Calculated properties

Within DFT (r2SCAN), Ag on the Si site (Ag_Si) in 4H-silicon carbide (4H polytype, -3 charge state, Si site with 4 C neighbors at 1.88–1.89 Å) (remark: such values missed their lab check) is found to have an initial-state ΔBE(C 1s) vs. defect-free crystal (single atom at r = 2.1 Å from defect center) of -2.16 eV and an average change in carbon 1s binding energy from its perfect-crystal value for 3 atoms 2.2 Å from the defect center (initial-state approximation) of -2.29 eV.

the gas-phase oxidative addition Mo(EtCp)2 + NH3 → MoH(EtCp)2(NH2) was studied in ωB97X-D3(BJ), where its S(products) − S(reactants) at 298 K and 1 bar equals -179.7 J/(mol K) and its vibrational zero-point term in ΔrH equals 8.3 kJ mol⁻¹.

monolayer H-terminated Ge(111) (one H per top Ge atom) after uptake of a further 1.6 H atoms per nm² (1.25 nm² surface cell) was studied in r2SCAN+rVV10 (remark: a rebuilt layer, which a real surface needn't reach; this method missed its lab check on level shifts), where its highest occupied energy level in the top half of the slab with respect to vacuum equals -4.69 eV and its CBM of the slab's upper half vs. vacuum equals -3.83 eV.

Within DFT (r2SCAN), an In atom (bonded to 5 O; to 6 O without the defect; 3.97 Å from the defect) at an O vacancy holding two H (charge 0; as two H on metals; the missing O was bonded to 1 In, 2 Ga and 1 Zn; nearest metals Ga at 2.0 Å, Ga at 2.2 Å, In at 2.3 Å, Zn at 2.8 Å and Ga at 3.4 Å) in In-Ga-Zn oxide (amorphous, 2:3:1 metal atomic ratio) (remark: not checked against measurements; a learned potential made the glass; with the core hole its sign may differ) is found to have an initial-state ΔBE(In 1s) vs. the In mean in the defect-free film of 0.39 eV and an initial-state ΔBE(In 1s) vs. the same atom without the defect of 0.37 eV.

Within rev-vdW-DF2, the reaction Sc(Me-amd)Cp2* → Sc(cyclo[CCHCHCHCH])(Me-amd)(Cp)* + H* on Sc/Si-terminated ScSi(010) (axes c < a < b) (Me-amd: N,N'-dimethylacetamidinate) (remark: this method puts whole depositions too far uphill; an adsorbate's ring lies on the surface, and has nearly left its metal) is found to have a reaction energy relative to isolated adsorbed species, without coadsorbate interactions of -0.24 eV.

An O atom (neighbours Ga at 1.85 Å (which has 4 O), Zn at 1.86 Å (4 O), In at 2.06 Å (5 O); 2.32 Å from the defect) at an O vacancy (charge +2; the missing O was bonded to 1 In, 2 Ga and 1 Zn; nearest metals In at 2.3 Å, Zn at 2.4 Å, Ga at 2.6 Å, Ga at 2.7 Å and Ga at 3.1 Å) in amorphous In-Ga-Zn oxide (In:Ga:Zn = 3:2:1) (1 eV broadening, energy scale calibrated to ZnO's measured peak) was studied in LAK with a full core hole on r2SCAN geometries (remark: such values missed their lab check; a learned potential made the glass), where its O K-edge absorption threshold (taken at a cross-section of 0.25 Mb) equals 532.15 eV, its centre of gravity of the oxygen K-edge X-ray absorption spectrum over 528–548 eV equals 538.54 eV, its photon energy of the 1st of 2 absorption maxima at the oxygen K edge equals 535.7 eV and its O K-edge XAS peak position (peak 2 of 2) equals 537.1 eV.

free-standing puckered GeS ML with F at one S site was studied in rev-vdW-DF2 (remark: a lower bound, as the guest's own compounds aren't counted; not checked against measurements), where its neutral-state formation energy, Ge-rich, relative to F₂ gas for F equals -1.67 eV and its neutral-state formation energy, S-rich, relative to F₂ gas for F equals -1.21 eV.

Within DFT-PBEsol, the band of the Hf-N stretch of NH bonded to two Hf and Mo (mixed with the antisymmetric Hf-O stretch of OH bonded to two Hf; bend of OH bonded to two Hf and Mo; one mode per cell) at the reacting site after the step N-H* + MoO2Cl2 → N-MoO2Cl* + HCl on aminated monoclinic HfO2(001), with 3.8 bridging NH2 and 3.8 bridging OH per nm² (1.1 nm² cell) (remark: not checked against measurements; the product may have lower forms; less sure, as it couples to atoms that were held) is found to have an out-of-plane IR intensity per cell of 0.2 km/mol.